Calculated properties

OsBeSi (11-21) in P3112 was studied in DFT-r2SCAN, where its E_surf equals 2.51 J/m2.

Fe6Ni16Si7 G-phase (110) was studied in DFT-r2SCAN, where its E_surf equals 2.10 J/m2.

Sr2Pd6Si (10-11) in R-3m was studied in RPBE, where its RPBE ΔE_ads(*O) equals 0.37 eV, its DFT-RPBE CO adsorption energy equals -1.45 eV and its ΔE_O* − ΔE_CO* from RPBE equals 1.82 eV.

Within DFT-r2SCAN, Be2Si2C3 in I-4m2 is found to have an atomic volume of 8.8 Å^3/atom.

Within DFT-r2SCAN, ZnReSiO2N2 in P-4m2 is found to have an enthalpy of formation of -1.20 eV/atom.

Within r²SCAN+rVV10, Rb2PtSn3 in P-62m is found to have a net spin moment of 0.00 μB/atom.

Within DFT-r2SCAN, Sr8MgAl3Nb4O24 in P4/m is found to have an atomic volume of 12.0 Å^3/atom.

Within DFT-r2SCAN, NaLi2Ga4SbTe6 in P1 is found to have a shear modulus G of 14 GPa and an E-modulus of 37 GPa.

The (201) surface of Pb4Pt3Sn5O24 in P2 was studied in r²SCAN+rVV10, where its E_surf equals 1.34 J/m2.

A neutral missing N atom (VN) in ThSi2N2 in P-3m1 (N-rich) was studied in r²SCAN+D4, where its formation energy E_f equals 2.78 eV.

Within r²SCANh, W8Sb16O47S in P1 is found to have a calculated VBM–CBM gap of 2.16 eV.

Gd16ScAl15O47 in P1 was studied in DFT-r2SCAN, where its net spin moment equals 0.00 μB/atom.